Computed values

r²SCAN run on ScBiSb2Se6, neutral V_Se (site 6 of 6) in a sheet, 20-atom supercell, referenced to the pure elements finished: formation energy = 1.8 eV
HSE run on YPdZnGe2 (I-4m2), neutral Zn_Pd, 25-atom supercell, referenced to the pure elements (remark: doubtful: it includes the strain energy of another functional's geometry) finished: formation energy = 1.9 eV
MS-B86bl run on GaGeSb (P-3m1), neutral Sb_Ge, 24-atom supercell, referenced to the pure elements (remark: doubtful: it includes the strain energy of another functional's geometry) finished: formation energy = 0.7 eV
HSE run on Pt7Ag (Fm-3m), neutral V_Ag, Pt-rich environment, 32 atoms per supercell (remark: doubtful: it includes the strain energy of another functional's geometry) finished: formation energy = 0.4 eV
TM run on In2AsSb (Pmc21), neutral Sb vacancy, 32-atom cell, from the pure elements (remark: doubtful: it includes the strain energy of another functional's geometry) finished: formation energy = 2.2 eV
HSE run on Mg6La2Si3 (P31m), neutral Si_Mg (7-fold site), 66-atom supercell, referenced to the pure elements (remark: doubtful: it includes the strain energy of another functional's geometry) finished: formation energy = 1.3 eV
vdW-DF-C09 run on Ti3InS6 (P-3m1), neutral V_Ti (site 2 of 2), 30-atom supercell, referenced to the pure elements (remark: doubtful: it includes the strain energy of another functional's geometry) finished: formation energy = 4.1 eV
HSE run on Ba2HfFeO6 (Fm-3m), neutral Hf-on-Ba antisite, 30-atom cell, from the pure elements (remark: doubtful: it includes the strain energy of another functional's geometry) finished: formation energy = -4.4 eV
HSE run on LaRuIn5 (P4/mmm), neutral V_In (12-fold site), 28-atom supercell, referenced to the pure elements (remark: doubtful: it includes the strain energy of another functional's geometry) finished: formation energy = 1.9 eV
r2SCAN+SOC run on CdIn2SeTe3 (P1), neutral Te-on-Cd antisite, 35-atom cell, from the pure elements (remark: doubtful: it includes the strain energy of another functional's geometry) finished: formation energy = 2.4 eV
PET-OMAD-S (machine-learned potential) run on Pb7SnSe8 (P-1), neutral V_Se (site 3 of 4), 32-atom supercell, referenced to the pure elements finished: formation energy = 2.2 eV
r²SCAN run on TiNbZn2 (P4/mmm), neutral N interstitial, 32-atom cell, from the pure elements finished: formation energy = -1.8 eV